Computed values

crystal, symmetry, case, functional, remark, result
zinc-blende GaP, F-43m, "N on P's site next to O on P's site, charge 0, spin 1/2, about Cs symmetry, nucleus: O with 3 Ga at 1.98 to 2.00 Å, part of the defect, 3.08 Å from the atom with the most spin", r2SCAN on HSE06 geometries, -, ¹⁷O quadrupolar coupling constant CQ 6.77 MHz; Voronoi spin population of the atom 0.073 electrons
monoclinic zirconia, -, "C(O)–La(Zr), charge 0, spin 1/2, on the O site with 4 Zr at a mean 2.21 Å, about C1 symmetry, nucleus: O with 4 Zr at 2.13 to 2.39 Å, 2.63 Å from the atom with the most spin", r2SCAN on HSE06 geometries, -, ¹⁷O quadrupolar coupling constant CQ -1.31 MHz; Voronoi spin population of the atom 0.025 electrons
anatase titanium dioxide, -, "Bi(Ti), charge 0, spin 1/2, about D2d symmetry, nucleus: O with 2 Ti at 1.97 to 1.99 Å and 1 Bi at 2.18 Å, 2.18 Å from the atom with the most spin, mean of 2 alike", r2SCAN on HSE06 geometries, this charge is never the stable one, ¹⁷O quadrupolar coupling constant CQ 3.37 MHz; Voronoi spin population of the atom 0.107 electrons
magnesium oxide (MgO), -, "F(O)–Ga(Mg), charge +1, spin 1/2, about C4v symmetry, nucleus: O with 1 Ga at 1.94 Å and 5 Mg at 2.15 Å, 1.94 Å from the atom with the most spin", r2SCAN on HSE06 geometries, this charge is never the stable one, ¹⁷O quadrupolar coupling constant CQ -2.54 MHz; Voronoi spin population of the atom 0.020 electrons
alpha-Al2O3, R-3c, "La on Al's site next to Si on Al's site, charge 0, spin 1/2, about C1 symmetry, nucleus: O with 1 Si at 1.72 Å and 3 Al at 1.92 to 2.09 Å, 1.72 Å from the atom with the most spin", DD-PBE0 on HSE06 geometries, "this charge is never the stable one; the sign means little, as η is near 1", ¹⁷O quadrupolar coupling constant CQ 3.09 MHz
ZrSiO4, I41/amd, "interstitial H, charge 0, spin 1/2, about C1 symmetry, nucleus: O with 1 Si at 1.61 Å and 2 Zr at 2.19 Å, 2.19 Å from the atom with the most spin", r2SCAN on HSE06 geometries, "this charge is never the stable one; the sign means little, as η is near 1", ¹⁷O quadrupolar coupling constant CQ -2.50 MHz
polar orthorhombic hafnium oxide, "Pca2_1, #29", "C(O)–C(O), charge -1, spin 1/2, on the O site with 4 Hf at a mean 2.18 Å and the O site with 4 Hf at a mean 2.18 Å, about C1 symmetry, nucleus: O with 4 Hf at 2.12 to 2.22 Å, 2.83 Å from the atom with the most spin", r2SCAN on HSE06 geometries, the electron may be partly the host's own, ¹⁷O quadrupolar coupling constant CQ -1.43 MHz; Voronoi spin population of the atom 0.011 electrons
quartz (silica), "P3_221, #154", "P(Si)–Zr(Si), charge 0, spin 1/2, about C1 symmetry, nucleus: O with 1 P at 1.58 Å and 1 Zr at 1.99 Å, 1.58 Å from the atom with the most spin", r2SCAN on HSE06 geometries, this charge is never the stable one, ¹⁷O quadrupolar coupling constant CQ -5.18 MHz; Voronoi spin population of the atom 0.017 electrons
A-lanthanum oxide, -, "Zn(La), charge -2, spin 1/2, about Cs symmetry, nucleus: O with 5 La at 2.38 to 2.90 Å, 3.13 Å from the atom with the most spin, mean of 3 alike", r2SCAN on HSE06 geometries, this charge is never the stable one, ¹⁷O quadrupolar coupling constant CQ 1.29 MHz; Voronoi spin population of the atom 0.043 electrons
aluminum nitride (AlN), -, "Ca(Al)–O(N), charge +1, spin 1/2, about C1 symmetry, nucleus: O with 3 Al at 1.87 to 1.89 Å and 1 Ca at 2.20 Å, part of the defect, 3.75 Å from the atom with the most spin", r2SCAN on HSE06 geometries, -, ¹⁷O quadrupolar coupling constant CQ 3.13 MHz; Voronoi spin population of the atom 0.000 electrons
wurtzite ZnO, P63mc, "Al on Zn's site next to Cu on Zn's site, charge +1, spin 1/2, about Cs symmetry, nucleus: O with 4 Zn at 1.97 to 1.98 Å, 4.98 Å from the atom with the most spin", r2SCAN on HSE06 geometries, -, ¹⁷O quadrupolar coupling constant CQ -0.37 MHz; Voronoi spin population of the atom 0.006 electrons
α-quartz GeO2, P3121, "Hf on Ge's site, charge +1, spin 1/2, about C1 symmetry, nucleus: O with 2 Ge at 1.71 to 1.75 Å, 2.83 Å from the atom with the most spin", r2SCAN on HSE06 geometries, -, ¹⁷O quadrupolar coupling constant CQ -7.65 MHz; Voronoi spin population of the atom 0.040 electrons
ordered Hf0.5Zr0.5O2, "Pc, #7", "Y(Hf)–V(O), polar orthorhombic phase, Hf and Zr in alternate (001) planes, charge 0, spin 1/2, on the O site with 2 Hf and 1 Zr at a mean 2.11 Å, about C1 symmetry, nucleus: O with 2 Hf at 2.08 to 2.34 Å and 2 Zr at 2.17 to 2.22 Å, 2.22 Å from the atom with the most spin", r2SCAN on HSE06 geometries, "the sign means little, as η is near 1", ¹⁷O quadrupolar coupling constant CQ 1.00 MHz
rutile SnO2, P42/mnm, "Co on Sn's site, charge -1, spin 2, about D2h symmetry, nucleus: O with 2 Sn at 2.03 to 2.04 Å and 1 Co at 2.04 Å, 2.04 Å from the atom with the most spin, mean of 4 alike", r2SCAN on HSE06 geometries, -, ¹⁷O quadrupolar coupling constant CQ 5.19 MHz; Voronoi spin population of the atom 0.125 electrons
bixbyite In2O3, Ia-3, "P on O's site, charge +2, spin 1/2, about C1 symmetry, nucleus: O with 4 In at 2.13 to 2.25 Å, 2.95 Å from the atom with the most spin", r2SCAN on HSE06 geometries, this charge is never the stable one, ¹⁷O quadrupolar coupling constant CQ 1.82 MHz; Voronoi spin population of the atom 0.052 electrons
zircon-type hafnium silicate, -, "F(O)–Y(Hf), charge +1, spin 1/2, about Cs symmetry, nucleus: O with 1 Si at 1.69 Å, 1 Hf at 2.27 Å and 1 Y at 2.45 Å, with the most spin", r2SCAN on HSE06 geometries, -, ¹⁷O quadrupolar coupling constant CQ -6.16 MHz; Voronoi spin population of the atom 0.441 electrons
beta-gallium oxide, -, "Si(Ga)–Zn(Ga), charge +1, spin 1/2, on the Ga site with 4 O at a mean 1.84 Å and the Ga site with 4 O at a mean 1.84 Å, about C1 symmetry, nucleus: O with 2 Ga at 1.91 to 2.03 Å and 1 Zn at 2.02 Å, with the most spin", r2SCAN on HSE06 geometries, -, ¹⁷O quadrupolar coupling constant CQ -7.58 MHz; Voronoi spin population of the atom 0.627 electrons
bixbyite yttrium oxide, -, "Hf(Y)–Zr(Y), charge +1, spin 1/2, on the Y site with 6 O at a mean 2.28 Å and the Y site with 6 O at a mean 2.28 Å, about C1 symmetry, nucleus: O with 1 Hf at 2.09 Å, 1 Zr at 2.21 Å and 2 Y at 2.37 to 2.44 Å, 2.21 Å from the atom with the most spin", r2SCAN on HSE06 geometries, -, ¹⁷O quadrupolar coupling constant CQ 0.79 MHz; Voronoi spin population of the atom 0.072 electrons